With mBEEF, we obtain for BaSiTeO6 in P-6c2 a ΔH_f of -2.40 eV per atom. Calculations on YHfN2 in R-3m with optB88-vdW yield a ΔH_f of -2.14 eV per atom. With LDA, we obtain for MgZrRuCu in P4mm a ΔH_f of -0.21 eV per atom. Calculations on GaYSi2 in P4/mmm with r2SCAN yield a ΔH_f of -0.28 eV per atom. Calculations on SnHf2Sb3 in P-4m2 with rev-vdW-DF2 yield a ΔH_f of -0.38 eV per atom. With HSE06, we obtain for Zr6Si2P in P-62m a ΔH_f of -0.98 eV per atom. Calculations on LiGeF3 in R3m with RPA@r2SCAN yield a ΔH_f of -2.52 eV per atom. Calculations on CaSiAs2 in I-42d with HSE06 yield a ΔH_f of -0.66 eV per atom. Calculations on BaLu2O3 in P-3m1 with PBEsol yield a ΔH_f of -2.82 eV per atom. With SevenNet-l3i5 (machine-learned potential), we obtain for Ti4Nb3MoN4 in I4mm (remark: doubtful: it relaxed to a cell whose proportions differ from the given one's by over 8%) a ΔH_f of -1.08 eV per atom. With PET-OMAD-S (machine-learned potential), we obtain for Ta3NbAsN3 in Cm a ΔH_f of -0.86 eV per atom. Calculations on NiCdC2O6 in R-3 with PBEsol yield a ΔH_f of -1.29 eV per atom. With r2SCAN, we obtain for IrTi in Cmcm a ΔH_f of -0.95 eV per atom. Calculations on Nb2TaVC2 in Cm with HSE06 yield a ΔH_f of -0.65 eV per atom. Calculations on K2HgBr4 in C2/m with SOGGA (remark: doubtful: it includes the strain energy of another functional's geometry) yield a ΔH_f of -1.27 eV per atom. When K2HgBr4 (phase not stated) is measured, the formation enthalpy is -963.6 kJ/mol. With r2SCAN+SOC, we obtain for YPt5Te in P4/mmm a ΔH_f of -0.59 eV per atom. With PBEsol, we obtain for Li2SnO3 in Cmmm a ΔH_f of -1.94 eV per atom. With LDA, we obtain for TaTl2CsO4 in Cm (remark: doubtful: it includes the strain energy of another functional's geometry) a ΔH_f of -2.01 eV per atom. Calculations on MgScCuP2 in P3m1 with AM05 (remark: doubtful: it includes the strain energy of another functional's geometry) yield a ΔH_f of -0.82 eV per atom. Calculations on AuVTi2 in P42/mmc with r2SCAN yield a ΔH_f of -0.29 eV per atom. With RPA@r2SCAN, we obtain for BP in P63/mmc a ΔH_f of 0.84 eV per atom. Experiment gives BP (cubic, F-43m) a formation enthalpy of -29 kcal/mol, or -0.629 eV/atom (295 K, from violet phosphorus). With SevenNet-l3i5 (machine-learned potential), we obtain for GaSc2YN in P4/mmm a ΔH_f of -1.12 eV per atom. Calculations on ordered In0.5Ga0.5As0.75Sb0.25 in P3m1 with PBEsol yield a ΔH_f of -0.15 eV per atom. With r2SCAN, we obtain for Y2AlSi2 in Immm a ΔH_f of -0.79 eV per atom. Calculations on HgSnS2 in R-3m with HSE06 (remark: doubtful: it relaxed to a cell whose proportions differ from the given one's by over 8%) yield a ΔH_f of -0.31 eV per atom. With r2SCAN, we obtain for Nb2Ir3 in Immm a ΔH_f of -0.52 eV per atom. Calculations on Pt3TeS2Se3 in Cm with r2SCAN (remark: doubtful: it includes the strain energy of another functional's geometry) yield a ΔH_f of -0.43 eV per atom. With r2SCAN, we obtain for SnSiO3 in R-3 a ΔH_f of -2.35 eV per atom. Calculations on ordered Na1.5Li0.5Se in P-4m2 with BEEF-vdW yield a ΔH_f of -1.12 eV per atom. Calculations on CdSbS2Br in C2/m with LDA yield a ΔH_f of -0.67 eV per atom. Calculations on GaPtBa2 in R3m with HSE06 yield a ΔH_f of -0.70 eV per atom. With HSE06, we obtain for Al2PtIr in Pmmm a ΔH_f of -1.12 eV per atom.